With HSE06 on r²SCAN geometries, we obtain for an O atom (bonded to 2 In and 1 Ga; to 3 In and 1 Ga without the defect; 2.78 Å from the defect) at an O vacancy with one H 2.6 Å away (charge -1; as H on metal; the missing O was bonded to 3 In and 1 Ga; the metals nearest to the vacant site are In at 1.7 Å, Ga at 2.2 Å, In at 2.2 Å, Ga at 2.5 Å and Ga at 3.5 Å) in In-Ga-O in the amorphous phase (In:Ga at. ratio 2:1) (remark: such values missed their lab check; a learned potential made the glass; metals trap two of the electrons, and in HSE06 such forms are almost never as stable as charge +1) a ¹⁷O QCC (C_Q) of 4.72 MHz. Calculations on Ca on Hf's site in HfC (space group Fm-3m) (rich limits set by the pure elements or spontaneous vacancies, ignoring other compounds) with r²SCAN (remark: not checked against measurements) yield a solution energy of Ca under Hf-rich conditions, relative to bulk Ca of 3.75 eV and a solution energy of Ca under C-rich conditions, relative to bulk Ca of 2.30 eV. Calculations on the reaction O-H* + Fe(iPr-amd)2 → O-Fe(iPr-amd)* + HiPr-amd (first ligand exchange; iPr-amd = N,N'-diisopropylacetamidinato) on hydroxyl-terminated α-Al₂O₃(0001), 15.3 bridging OH per nm² (1.37 nm² supercell) with HSE06-D3(BJ)//r²SCAN+rVV10 (remark: r2SCAN+rVV10 missed its lab check on barriers) yield an overall energy barrier including desorption (largest rise from any state to a later one) of 0.97 eV. With CCSD(T)//ωB97X-D3(BJ), we obtain for the gas-phase dissociative ionization e⁻ + ZnCpMe → ZnMe⁺ + Cp + 2 e⁻ (remark: not checked against measurements) a 0 K thermochemical threshold energy of 10.63 eV. With r²SCAN, we obtain for interstitial H near the interface of amorphous SiO2 on β-Ga2O3(-201) (5.2 Å into the β-Ga2O3 from interface 2, bonded to 1 O at charge +1, bonded to 2 Ga at charge -1, Fermi level at the VBM of β-Ga2O3, against H2 molecules) (remark: one site in one model; not checked against measurements) a formation energy (q = +1) of -1.81 eV and a formation energy (q = -1) of 4.14 eV. With PBEsol on rescaled r²SCAN geometries, we obtain for a substrate-free layer, 1.68 nm thick, parallel to the (100) plane of PtSi (space group Pnma, orthorhombic) (24 atomic layers, Si termination top and bottom, bulk-truncated d12(Si–Pt) = 0.96 Å) an electronic density of states at the Fermi energy, N(EF) of 0.253 states/(eV atom). With HSE, we obtain for C on O's site next to Y on Zr's site in HfZrO4 (space group Pc) (polar orthorhombic phase, Hf and Zr in alternate (001) planes, charge 0, spin 1/2, on the O site with 2 Hf and 1 Zr at a mean 2.11 Å, about C1 symmetry, nucleus: Hf with 6 O at 2.09 to 2.38 Å and 1 C at 2.21 Å, 2.21 Å from the atom with the most spin) (remark: this charge is never the stable one; the isotropic part lacks core polarization) a smallest-magnitude principal value of the ¹⁷⁷Hf hyperfine tensor of 65.7 MHz, a ¹⁷⁷Hf principal hyperfine coupling constant (middle by magnitude) of 66.8 MHz and a hafnium-177 hyperfine interaction tensor eigenvalue farthest from zero of 97.0 MHz. Calculations on F at a vacancy of Ru near Ru on Al's site in RuAl (space group Pm3̄m, cubic) with RPBE (remark: not checked against measurements; it's magnetic in only some functionals) yield a formation-energy difference from F_Al of -1.58 eV.